First-principles data

Formula; Symmetry; System; Method; Remark; Result
α-gallium nitride; -; P–Fe complex (P_N–Fe_Ga), charge +1, spin 2, about C3v symmetry, nucleus: P with 1 Fe at 2.22 Å and 3 Ga at 2.26 Å, part of the defect, 2.22 Å from the atom with the most spin; DD-PBE0 on HSE06 geometries; may be spin-contaminated; net spin on the atom (in its Voronoi cell) -0.168 electrons
polar orthorhombic hafnia; Pca2_1; Zr–Y complex (Zr_Hf–Y_Hf), charge 0, spin 1/2, about C1 symmetry, nucleus: Hf with 7 O at 2.03 to 2.25 Å, 2.25 Å from the atom with the most spin; HSE06; the electron may be partly the host's own; "net spin on the atom (in its Voronoi cell) -0.005 electrons; net d spin on the atom (in its PAW sphere) -0.005 electrons"
ordered Hf0.5Zr0.5O2; Pc; Ti–Ga complex (Ti_Hf–Ga_Hf), polar orthorhombic phase, Hf and Zr in alternate (001) planes, charge 0, spin 1/2, about C1 symmetry, nucleus: Hf with 7 O at 2.10 to 2.28 Å, 3.5 Å from the atom with the most spin; DD-PBE0 on HSE06 geometries; a lower, rearranged state exists; net spin on the atom (in its Voronoi cell) -0.003 electrons
4H-silicon carbide; -; defect pair of a vanadium-for-Si substitution and a Sc-for-Si substitution, 4H polytype, charge -1, spin 1/2, on the quasi-cubic site of Si and the quasi-cubic site of Si, about C1 symmetry, nucleus: Si with 4 C at 1.83 to 1.90 Å, 3.15 Å from the atom with the most spin; PBEsol on HSE06 geometries; -; net spin on the atom (in its Voronoi cell) 0.010 electrons
wurtzite AlN; P63mc; Ge on Al's site next to Ti on Al's site, charge +1, spin 1/2, about Cs symmetry, nucleus: Ti with 4 N at 1.95 to 2.11 Å, part of the defect and with the most spin; DD-PBE0 on HSE06 geometries; -; net spin on the atom (in its Voronoi cell) 0.866 electrons
zinc-blende GaP; F-43m; W on Ga's site, charge +1, spin 1, about Td symmetry, nucleus: W with 4 P at 2.36 Å, part of the defect and with the most spin; HSE06; -; "net spin on the atom (in its Voronoi cell) 1.503 electrons; net s spin on the atom (in its PAW sphere) 0.113 electrons; net p spin on the atom (in its PAW sphere) 0.001 electrons; net d spin on the atom (in its PAW sphere) 1.228 electrons; net f spin on the atom (in its PAW sphere) -0.001 electrons"
zircon-type hafnium silicate; -; vacancy–P complex (V_Si–P_Si), charge 0, spin 1/2, about C1 symmetry, nucleus: Si with 4 O at 1.62 to 1.63 Å, 2.9 Å from the atom with the most spin; PBEsol on HSE06 geometries; -; net spin on the atom (in its Voronoi cell) 0.000 electrons
diamond cubic Si; Fd-3m; In on Si's site next to interstitial Cr, charge +1, spin 2, about Cs symmetry, nucleus: Si with 4 Si at 2.32 to 2.42 Å and 1 Cr at 2.52 Å, 2.52 Å from the atom with the most spin, mean of 2 alike; DD-PBE0 on HSE06 geometries; -; net spin on the atom (in its Voronoi cell) 0.076 electrons
rutile SnO2; P42/mnm; N on O's site next to N on O's site, charge +2, spin 1, about C1 symmetry, nucleus: Sn with 6 O at 2.04 to 2.07 Å, 4.58 Å from the atom with the most spin; HSE06; -; "net spin on the atom (in its Voronoi cell) 0.000 electrons; net s spin on the atom (in its PAW sphere) -0.001 electrons; net p spin on the atom (in its PAW sphere) -0.001 electrons"
rutile titanium dioxide; -; Mn-for-Ti substitution, charge +1, spin 2, about C1 symmetry, nucleus: Ti with 6 O at 1.81 to 2.19 Å, 3.82 Å from the atom with the most spin, mean of 2 alike; HSE06; a lower, rearranged state exists; "net spin on the atom (in its Voronoi cell) -0.014 electrons; net s spin on the atom (in its PAW sphere) -0.001 electrons; net p spin on the atom (in its PAW sphere) -0.002 electrons; net d spin on the atom (in its PAW sphere) -0.012 electrons"
monoclinic zirconium dioxide; -; N–La complex (N_O–La_Zr), charge +3, spin 1/2, on the O site with 3 Zr at a mean 2.09 Å, about C1 symmetry, nucleus: Zr with 7 O at 2.02 to 2.30 Å and 1 N at 2.58 Å, 2.58 Å from the atom with the most spin; r²SCAN on HSE06 geometries; -; net spin on the atom (in its Voronoi cell) 0.003 electrons
quartz (silica); P3_221; Cd-for-Si substitution, charge -1, spin 1/2, about C1 symmetry, nucleus: Si with 4 O at 1.60 to 1.62 Å, 3.51 Å from the atom with the most spin; HSE06; -; net spin on the atom (in its Voronoi cell) 0.000 electrons
cubic Y2O3; Ia-3; F on O's site next to F on O's site, charge -1, spin 1/2, about C1 symmetry, nucleus: Y with 6 O at 2.25 to 2.37 Å, 3.67 Å from the atom with the most spin; r²SCAN on HSE06 geometries; -; net spin on the atom (in its Voronoi cell) 0.124 electrons
hexagonal lanthana; P-3m1; vacancy–Zr complex (V_O–Zr_La), charge -2, spin 3/2, on the O site with 4 La at a mean 2.39 Å, about C3v symmetry, nucleus: La with 7 O at 2.39 to 2.79 Å, 3.87 Å from the atom with the most spin, mean of 3 alike; r²SCAN on HSE06 geometries; -; net spin on the atom (in its Voronoi cell) 0.032 electrons